ScMnO3 (P2_1/c) | DFT-r2SCAN (remark: not the ground state) | atomic volume: 10.4 Å3/atom